{"formula": "bare Cu(111) surface", "case": "surface Cu atom (bonded to 9 Cu, and to I and Zr of the adsorbate; 0.1 Å above the adsorbate-free surface's top heavy atom; one of 2 alike) beside intact adsorbed ZrI4, coverage 1.14 per nm²", "xc": "RPBE ΔSCF on r2SCAN+rVV10 geometries", "remark": "its lab check passed, but had no case like this", "Cu 2p3/2 BE (vs. E_F, one-point calibration to experiment) [eV]": 932.75, "Cu 2p3/2 binding energy shift relative to the substrate peak [eV]": -0.06}